Simulation summary

r2SCAN meta-GGA gives Ir2Ga (Cmc21) a Bader volume averaged over Ir sites of 16.3 Å3 and a Bader volume averaged over Ga sites of 9.9 Å3.
r2SCAN+rVV10 predicts that C13H14FIN2 (P-1) has a Bader volume averaged over C sites of 10.3 Å3, a Bader volume averaged over H sites of 6.5 Å3, a Bader volume averaged over N sites of 13.0 Å3, a Bader volume averaged over I sites of 42.1 Å3 and a Bader volume averaged over F sites of 17.1 Å3.
r2SCAN meta-GGA gives Ba2CuSn3 (Fmmm) a Bader volume averaged over Ba sites of 30.3 Å3, a Bader volume averaged over Cu sites of 23.4 Å3 and a Bader volume averaged over Sn sites of 37.6 Å3.
r2SCAN meta-GGA gives NiTeSe3 (C2/m) a Bader volume averaged over Ni sites of 12.7 Å3, a Bader volume averaged over Te sites of 27.7 Å3 and a Bader volume averaged over Se sites of 26.6 Å3.
r2SCAN meta-GGA predicts that Ba3ZrF10 (Cmcm) has a Bader volume averaged over Ba sites of 23.5 Å3, a Bader volume averaged over Zr sites of 9.3 Å3 and a Bader volume averaged over F sites of 14.2 Å3.
r2SCAN+rVV10 predicts that CuMg2GeSe4 (I-42m) has a Bader volume averaged over Cu sites of 15.6 Å3, a Bader volume averaged over Mg sites of 6.8 Å3, a Bader volume averaged over Ge sites of 20.2 Å3 and a Bader volume averaged over Se sites of 37.1 Å3.
r2SCAN meta-GGA predicts that LaCoZr2N4 (Cmcm) has a Bader volume averaged over La sites of 18.1 Å3, a Bader volume averaged over Co sites of 9.6 Å3, a Bader volume averaged over Zr sites of 11.1 Å3 and a Bader volume averaged over N sites of 13.1 Å3.
r2SCAN meta-GGA predicts that Bi6O7Cl3F (Pnma) has a Bader volume averaged over Bi sites of 19.0 Å3, a Bader volume averaged over O sites of 12.9 Å3, a Bader volume averaged over Cl sites of 28.0 Å3 and a Bader volume averaged over F sites of 13.9 Å3.
r2SCAN meta-GGA predicts that CaHf4(PO4)6 (R-3) has a Bader volume averaged over Ca sites of 13.9 Å3, a Bader volume averaged over Hf sites of 9.9 Å3, a Bader volume averaged over P sites of 2.7 Å3 and a Bader volume averaged over O sites of 16.9 Å3.
r2SCAN+rVV10 predicts that Ba6IrAu (C2/m) has a Bader volume averaged over Ba sites of 50.7 Å3, a Bader volume averaged over Ir sites of 45.5 Å3 and a Bader volume averaged over Au sites of 49.2 Å3.
r2SCAN meta-GGA predicts that BaCr10S16 (P-1) has a Bader volume averaged over Ba sites of 28.6 Å3, a Bader volume averaged over Cr sites of 9.5 Å3 and a Bader volume averaged over S sites of 23.8 Å3.
r2SCAN+U+rVV10 predicts that MnSnOCl2 (Cmcm) has a Bader volume averaged over Mn sites of 10.8 Å3, a Bader volume averaged over Sn sites of 23.6 Å3, a Bader volume averaged over O sites of 15.3 Å3 and a Bader volume averaged over Cl sites of 26.4 Å3.
r2SCAN meta-GGA predicts that AlSiP3 (Pnma) has a Bader volume averaged over Al sites of 5.8 Å3, a Bader volume averaged over Si sites of 8.4 Å3 and a Bader volume averaged over P sites of 24.9 Å3.
r2SCAN meta-GGA predicts that Rb2PbF4 (Pbam) has a Bader volume averaged over Rb sites of 25.6 Å3, a Bader volume averaged over Pb sites of 23.0 Å3 and a Bader volume averaged over F sites of 17.7 Å3.
r2SCAN meta-GGA predicts that VPd5Cu4 (Pmma) has a Bader volume averaged over V sites of 10.0 Å3, a Bader volume averaged over Pd sites of 16.1 Å3 and a Bader volume averaged over Cu sites of 11.1 Å3.
r2SCAN meta-GGA predicts that Hf4N5 (I4/m) has a Bader volume averaged over Hf sites of 10.7 Å3 and a Bader volume averaged over N sites of 14.0 Å3.
r2SCAN+rVV10 gives C16H11NO3 (P-1) a Bader volume averaged over C sites of 10.0 Å3, a Bader volume averaged over H sites of 5.9 Å3, a Bader volume averaged over O sites of 16.9 Å3 and a Bader volume averaged over N sites of 14.2 Å3.
r2SCAN meta-GGA predicts that CrTi3S6 (P-31c) has a Bader volume averaged over Cr sites of 10.2 Å3, a Bader volume averaged over Ti sites of 9.0 Å3 and a Bader volume averaged over S sites of 23.3 Å3.
r2SCAN meta-GGA gives Ba11Bi9O30 (P-1) a Bader volume averaged over Ba sites of 23.9 Å3, a Bader volume averaged over Bi sites of 14.2 Å3 and a Bader volume averaged over O sites of 14.9 Å3.
r2SCAN meta-GGA predicts that Sc3Hf2Zr3 (Immm) has a Bader volume averaged over Sc sites of 14.2 Å3, a Bader volume averaged over Hf sites of 27.8 Å3 and a Bader volume averaged over Zr sites of 29.5 Å3.
r2SCAN meta-GGA gives TiFeNiZn (F-43m) a Bader volume averaged over Ti sites of 9.6 Å3, a Bader volume averaged over Fe sites of 13.6 Å3, a Bader volume averaged over Ni sites of 14.2 Å3 and a Bader volume averaged over Zn sites of 12.7 Å3.
r2SCAN meta-GGA predicts that Ir2Se3 (R-3c) has a Bader volume averaged over Ir sites of 17.8 Å3 and a Bader volume averaged over Se sites of 19.9 Å3.
r2SCAN meta-GGA predicts that Cs2Ga3 (I4/mmm) has a Bader volume averaged over Cs sites of 37.4 Å3 and a Bader volume averaged over Ga sites of 28.5 Å3.
r2SCAN meta-GGA gives YMg2Au2 (P21/m) a Bader volume averaged over Y sites of 16.4 Å3, a Bader volume averaged over Mg sites of 7.5 Å3 and a Bader volume averaged over Au sites of 36.9 Å3.